## bare wurtzite ZnO(10-10), surface Zn atom (bonded to 3 O, and to O of the adsorbate; 0.1 Å above the adsorbate-free surface's top heavy atom) beside intact adsorbed HCOOH, coverage 0.75 per nm²
r2SCAN ΔSCF on r2SCAN+rVV10 geometries results
remark: its calibration, in a metal, may not carry over; at best metastable, as a reacted form is lower
core-level Zn 2p3/2 binding energy (from the vacuum level of the adsorbate-free surface, calibrated to one measured line): 1026.20 eV